Computed values

crystal	space group	theory	unscreened plasma frequency [eV]	Fermi velocity vF (rms) [×10⁵ m/s]	λ × ρ0 [×10⁻¹⁶ Ω m²]	smallest intraband plasma frequency [eV]	max. plasma freq. [eV]	electrical resistivity times electron mean free path (ρ·λ) for transport along the best axis [×10⁻¹⁶ Ω m²]
Ba1 In9 Mg3	C2/m	r2SCAN	5.62	8.95	14.7	5.21	6.04	13.4
SrYCu2	Amm2	r2SCAN	3.43	3.93	17.8	3.21	3.70	16.3
Pd1 Ru1 Ti2	P4/mmm	r2SCAN	5.17	4.05	7.75	5.02	5.25	7.25
ordered Ba0.5Ca0.5RuSi	P4mm	r2SCAN	2.38	3.19	29.1	2.37	2.39	27.5
Mn2SbAs	P-6m2	r2SCAN	4.65	6.20	15.3	4.52	4.71	15.2
Ga2 La2 Pt1	C2/m	r2SCAN	2.75	3.21	22.8	1.81	3.57	14.8
Pt2 Sc3 Zn1	P-3m1	r2SCAN	4.08	4.53	14.2	3.71	4.25	13.2
Au1 Hf1 Ni1	Cmcm	r2SCAN	4.31	6.02	16.5	3.79	4.60	14.3